Computed values

compound; space group; case; theory; result
ordered Cd₀.₅Zn₀.₅SnAs₂; I4̄; Al at the Zn position, 1 in 5; DFT-r2SCAN; "a-axis length 6.004 angstrom; lattice constant c 11.99 angstrom; average distance from the impurity site to the 4 nearest atoms 2.489 angstrom; relative change in mean atomic volume 0.904 %"
Sc₂TiZnN; P4/mmm; -; DFT-HSE06; electronic density of states near the Fermi level (within about 0.4 eV) 0.343 states/eV per atom
PdPt3Te5Se3; R3; -; DFT-PBEsol; "mixing enthalpy with respect to R3̄ PdPt₃Se₈ and R3̄ PdPt₃Te₈ 5.526 meV/atom; VRH Poisson's ratio 0.366; polycrystalline longitudinal sound velocity 3.925 km/s; polycrystalline transverse sound velocity 1.807 km/s; elastic Debye temperature θD 216.2 K"
Sc₃RhNi₂; P4/mmm; -; DFT-HSE06; theoretical electronic band gap 0.00 eV
BeZn2Te3; P3m1; (11-20) surface, 4.2 Å film; DFT-PBEsol; E_vac − E_VBM 5.49 eV
Ca2Cu3AlGe4; P-4m2; -; MACE-MPA-0 (machine-learned potential); "modulus of rigidity (Hill average) 34.82 GPa; Hill-averaged Young's modulus 90.29 GPa; single-crystal elastic constant C11 117.0 GPa; single-crystal elastic constant C12 40.62 GPa; single-crystal elastic constant C13 55.80 GPa; single-crystal elastic constant C33 131.6 GPa"
Ra2AsI; R-3m; (11-20) surface, 4.9 Å film; DFT-PBEsol; conduction band minimum below the vacuum level 1.98 eV
Rh3Pd; P4/mmm; (110) surface, 7.6 Å film; BLYP; work function 4.86 eV